At the r²SCAN+rVV10 level, 2H-stacked MoS2 (P63/mmc) in which nitrogen substitutes for 1.56% of the sulfur atoms (impurity density 5.8×10²⁰ cm⁻³) (3D bulk layered phase, charge-neutral ordered dopants, undoped r2SCAN+rVV10 cell, 3m dopant site) (remark: not checked against measurements) shows an interatomic distance from N averaged over its first nearest neighbors (1NN) of 2.009 Å, a distance of N from the ideal lattice position of 0.58 Å and a mean NN distance d_NN of the replaced atom (undoped host) of 2.405 Å.